DFT results

Q: What does DFT (r2SCAN) give for an O atom (bonded to 3 In and 1 Ga; 2.73 Å from the defect) at an O vacancy (charge +2; the missing O was bonded to 2 In, 1 Ga and 1 Zn; nearest metals Ga at 2.3 Å, In at 2.3 Å, In at 2.5 Å, Zn at 2.7 Å and In at 3.6 Å) in non-crystalline In–Ga–Zn oxide with [In]:[Ga]:[Zn] = 4:1:1 (remark: such values missed their lab check; a learned potential made the glass; includes a lasting rearrangement of the glass)?
A: The NQCC C_Q for ¹⁷O is 2.64 MHz and the asymmetry η_Q of the quadrupole coupling tensor is 0.69.

Q: What does r2SCAN + Boltzmann transport with a constant mean free path give for barium silicide (BaSi2) (P6/mmm, no. 191) (r2SCAN-relaxed structure) (remark: not checked against measurements; the lattice has imaginary phonons at 295 K in one or more functionals)?
A: The transverse ordinary magnetoresistance Δρ/ρ_0 (three-axis mean, B × mean free path = 100 T·nm) is 1.3 %, the transverse ordinary magnetoresistance Δρ/ρ_0 (three-axis mean, B × mean free path = 1000 T·nm) is 49 %, the relative resistivity change from orbital motion in a longitudinal magnetic field, averaged over three axes at Bℓ = 100 T nm is 0.92 % and the relative resistivity change from orbital motion in a longitudinal magnetic field, averaged over three axes at Bℓ = 1000 T nm is 31 %.